DFT results

We ran rVV10 on RuCaBaBO6 (F-43m, No. 216) (remark: not the ground state) and found that its atomic volume is 11.0 Å³/atom.